Compound & Symmetry & Case & Functional & Remark & Substitution energy E$_{sub}$ [eV] \\
\hline
Pt$_{2}$TiZrSi$_{2}$ & P$\bar{4}$m2, no. 115 & Ge substituting for Si (site 2 of 2), site fraction 1/8 & r2SCAN & - & 0.06 \\
NbSi$_{3}$C$_{4}$ & Pm, no. 6 & N substituting for C (site 1 of 8), site fraction 1/16 & LDA & doubtful: it includes the strain energy of another functional's geometry & -2.71 \\
AgPt$_{9}$V$_{2}$ & P4/mmm, no. 123 & Ni substituting for Pt (site 1 of 4), site fraction 1/18 & r2SCAN & - & 0.35 \\
HgAg$_{2}$GeTe$_{4}$ & I$\bar{4}$, no. 82 & Co substituting for Ag (site 1 of 2), site fraction 1/8 & MACE-MPA-0+D3(BJ) (machine-learned potential) & - & 0.48 \\
Ni3Si4 & R-3m & Ge substituting for Si (6-fold site), 1 in 16 & PET-OMAD-S (machine-learned potential) & - & 0.27 \\
BaTiO3 & C2221 & Sb substituting for Ti (site 2 of 2), 1 in 6 & PBEsol & - & 6.02 \\
Ga$_{3}$PtSr & I4mm, no. 107 & Au substituting for Pt, site fraction 1/5 & SG4 & doubtful: it includes the strain energy of another functional's geometry & 0.61 \\
SnAu$_{2}$Ba & P6$_{3}$/mmc, no. 194 & Ge substituting for Sn, site fraction 1/8 & r2SCAN & - & 0.47 \\